Computed values

| formula | symmetry | theory | static dielectric constant |
|---|---|---|---|
| CaGeLa₂O₆ | R3̄ | r²SCAN | 26 |
| O₇Pt₂Y₂ | Fd3̄m | r²SCAN | 14 |
| titanite-type CaO₅Si₂ | - | r²SCAN | 10 |
| wurtzite Ge₀.₅Si₀.₅ | - | r²SCAN | 13 |
| CrLa₂S₆Sc | P2₁/c | r²SCAN and PBEsol+U | 22 |
| FePtSn₂Ta₂ | I4̄2d | r²SCAN | 31 |
| GeInTe₃ | R3̄ | r²SCAN and r²SCAN+rVV10 | 18 |
| F₅Mn₃O | C2/m | r²SCAN+U and HSE06 | 8 |
| AlAuSe₂ | Ibam | r²SCAN and r²SCAN+rVV10 | 8 |
| GaLiO₆Se₂ | I4̄2d | r²SCAN | 7 |
| spinel Co₃Se₄ | - | r²SCAN and HSE06 | 15 |
| 3BS (H₂O₈Pb₄S) | - | r²SCAN and r²SCAN+rVV10 | 16 |
| Na₂C₂O₄N₈·3H₂O | C2 | r²SCAN | 5 |
| CsLaNb₂O₇ | P4/mmm | r²SCAN | 88 |
| BaZrF6 | P21/c | r²SCAN | 11 |
| La2MgZrO6 | P21/c | r²SCAN | 28 |